First-principles data

gaseous GaCl2I⁻, doublet, anion of: dichloroiodogallium / ωB97X-D3(BJ) / harmonic vibrational frequency of mode 1 of 6 (ascending order): 78 1/cm / harmonic vibrational frequency of mode 2 of 6 (ascending order): 92 1/cm / harmonic vibrational frequency of mode 3 of 6 (ascending order): 128 1/cm / harmonic vibrational frequency of mode 4 of 6 (ascending order): 209 1/cm / harmonic vibrational frequency of mode 5 of 6 (ascending order): 329 1/cm / harmonic vibrational frequency of mode 6 of 6 (ascending order): 338 1/cm
methylated amorphous SiO2 (a model of SiOCH), with 2.8 Si-CH3 and 1.4 OH per nm², inhibitor layer of methanesulfonic acid (bound by MeSO3H + OH* → CH3SO3* + H2O), 1.45 nm² cell / HSE06-D3(BJ)//r2SCAN+rVV10 (remark: r2SCAN+rVV10 missed its lab check on layers' densities and losses; another form might fill its gaps; one patch of a glass that a learned potential made; the slab may have a lower form) / reaction energy per molecule for raising the grafting density from 0 to 0.7 nm⁻²: -0.31 eV / reaction energy per molecule for raising the grafting density from 0.7 to 1.4 nm⁻²: 0.85 eV